Simulation summary

| formula | system | functional | remark | result |
|---|---|---|---|---|
| amorphous HfO2 with 6.7 OH per nm² | reaction O-H* + MoF6 → O-MoF5* + HF (with that O pulled off the surface), 1.19 nm² cell | rev-vdW-DF2//r²SCAN+rVV10 | r2SCAN+rVV10 missed its lab check on barriers; a higher saddle may lie on the way; a lower path may exist; one patch of a glass that a learned potential made; other bonds change too | apparent barrier (transition state vs. separated reactants) -1.18 eV |
| amorphous Si3N4 with 4.3 NH2 and 4.3 NH per nm² | reaction Mo(CO)6 → Mo(CO)5* + CO at a full inhibitor layer of benzotriazole (bound by benzotriazole + NH2* → C6H4N3* + NH3; 3.4 per nm²), 1.16 nm² cell | r²SCAN+rVV10 | not checked against measurements; a higher saddle may lie on the way; from a constrained structure, not a true saddle; its edge-sharing tetrahedra may be unusually reactive; one patch of a glass that a learned potential made; the constraint may raise the top; the slab has a lower form | apparent barrier (transition state vs. separated reactants) 2.63 eV; surface reaction barrier starting from the adsorbed state 3.27 eV; increase in TS energy caused by the inhibitor, relative to the uninhibited surface, each at its best site 2.09 eV |
| OH-terminated amorphous SiO₂ (4.1 OH nm⁻²) | reaction O-[C4H12NSi]* + MoOF4 → O-MoOF3* + [C4H12NSi]F at a full inhibitor layer of bis(dimethylamino)dimethylsilane (bound by SiMe2(NMe2)2 + H* → SiC4H12N* + C2H7N; 2.1 per nm²), less one molecule per cell,, cell footprint 1.45 nm² | r²SCAN+rVV10 | not checked against measurements; an unconfirmed saddle; one patch of a glass that a learned potential made; the reference layer relaxed to a lower form; the slab has a lower form | apparent barrier (transition state vs. separated reactants) 0.43 eV |
| W (110), bare | reaction Hf(OtBu)4 → C16H35HfO4* + H* (by C-H scission; Hf(OtBu)4 = tetrakis(tert-butoxo)hafnium) at a full inhibitor layer of 3-hexyne (bound by hexyne → C6H9* + ½ H2; 3.4 per nm²), less one molecule per cell,, cell footprint 1.48 nm² | rev-vdW-DF2//r²SCAN+rVV10 | not checked against measurements; an unconfirmed saddle | apparent barrier (transition state vs. separated reactants) 0.32 eV; increase in TS energy caused by the inhibitor, relative to the uninhibited surface, each at its best site 2.55 eV |
| clean (100)-oriented TiN surface | reaction [C5H7O2]* + Mo(NMe2)4 → NMe2* + [C5H7O2]Mo(NMe2)3* (Mo(NMe2)4 = tetrakis(dimethylamido)molybdenum) at a full inhibitor layer of acetylacetone (enol) (bound by Hacac → C5H7O2* + ½ H2; 3.4 per nm²), less one molecule per cell,, cell footprint 1.78 nm² | r²SCAN+rVV10 | not checked against measurements; an unconfirmed saddle; other bonds change too | apparent barrier (transition state vs. separated reactants) 1.57 eV; surface reaction barrier starting from the adsorbed state 2.27 eV |
| OH-terminated amorphous Al₂O₃ (7.2 OH nm⁻²) | reaction [C5H7O2]* + Mo(cht)(CO)3 → [C5H7O2]Mo(cht)(CO)2* + CO (Mo(cht)(CO)3 = tricarbonyl(cycloheptatriene)molybdenum) at a full inhibitor layer of acetylacetone (enol) (bound by Hacac + OH* → C5H7O2* + H2O; 3.6 per nm²), less one molecule per cell,, cell footprint 1.11 nm² | ωB97M-V//r²SCAN+rVV10 | not checked against measurements; a lower path may exist; one patch of a glass that a learned potential made; the slab has a lower form; the top may be a constrained point on the way into the layer | apparent barrier (transition state vs. separated reactants) 2.14 eV |
| bare Ru(0001) | reaction Ru(cymene)(chd) → C16H21Ru* + H* (by C-H scission; Ru(cymene)(chd) = (1,3-cyclohexadiene)(p-cymene)ruthenium) at a full inhibitor layer of butanethiol (bound by BuSH → C4H9S* + ½ H2; 5.7 per nm²), 1.57 nm² cell | r²SCAN+rVV10 | not checked against measurements; from a constrained structure, not a true saddle | apparent barrier (transition state vs. separated reactants) 6.03 eV; surface reaction barrier starting from the adsorbed state 6.70 eV; increase in TS energy caused by the inhibitor, relative to the uninhibited surface, each at its best site 8.40 eV |
| Cu (111), bare | reaction HfCp(NMe2)3 → C11H22HfN3* + H* (by C-H scission; HfCp(NMe2)3 = (cyclopentadienyl)tris(dimethylamido)hafnium) at a full inhibitor layer of pyridine (bound by pyridine → C5H4N* + ½ H2; 4.7 per nm²), cell footprint 1.48 nm² | optB88-vdW//r²SCAN+rVV10 | not checked against measurements; the inhibitors move aside, over an unknown barrier | apparent barrier (transition state vs. separated reactants) 1.98 eV; surface reaction barrier starting from the adsorbed state 2.80 eV; increase in TS energy caused by the inhibitor, relative to the uninhibited surface, each at its best site 2.52 eV |